Computed values

Formula & Space group & System & Theory & Remark & E_f [eV] \\
\hline
Cd3SeTe2 & Pm & neutral Cd vacancy (site 6 of 6), 24-atom cell, from the pure elements & RPBE & doubtful: it includes the strain energy of another functional's geometry & 2.1 \\
Ga2Al2SiO8 & C2/m & neutral O vacancy (next to 1 Al and 3 Ga), 39-atom cell, from the pure elements & MACE-MPA-0 (machine-learned potential) & - & 6.5 \\
orthorhombic ordered W0.5Mo1.5N & Pmm2 & neutral vacancy on the W sublattice (VW) (site 1 of 2), 24 atoms per supercell, pure elements as reference & LDA & - & 1.1 \\
TaNbN2 & Imm2 & neutral Ta vacancy, 32-atom cell, from the pure elements & PW91 & doubtful: it includes the strain energy of another functional's geometry & 3.0 \\
rhombohedral AlInO4Zn & R3m & neutral In antisite on the Al site (InAl), 49 atoms per supercell, pure elements as reference & PBEsol & doubtful: it includes the strain energy of another functional's geometry & 3.6 \\
AlInO3 & R3c & neutral O vacancy, 40-atom cell, from the pure elements & r2SCAN & - & 5.3 \\
Zn2PBr & R3m & neutral P-on-Br antisite, 28-atom cell, from the pure elements & PBE+D3 & - & 1.2 \\
monoclinic ordered TiGe0.5Si1.5 & C2 & neutral vacancy on the Si sublattice (VSi) (next to 5 Si and 5 Ti), 36 atoms per supercell, pure elements as reference & PBE & - & 2.4 \\
orthorhombic Ni2RuSi6 & Immm & neutral Si antisite on the Ni site (SiNi), 36 atoms per supercell, pure elements as reference & r2SCAN & doubtful: it includes the strain energy of another functional's geometry & 2.7 \\
cubic Co4ScZr & F-43m & neutral Sc antisite on the Co site (ScCo), 24 atoms per supercell, pure elements as reference & PBEsol & - & 1.6 \\
monoclinic AlAs3Ga2 & Cm & neutral vacancy on the As sublattice (VAs) (next to 1 Al and 3 Ga), 30 atoms per supercell, pure elements as reference & PBEsol & doubtful & 3.4 \\
trigonal AsGa6P5 & P3m1 & neutral vacancy on the P sublattice (VP) (site 2 of 5), 36 atoms per supercell, pure elements as reference & LDA & doubtful: it includes the strain energy of another functional's geometry & 3.6 \\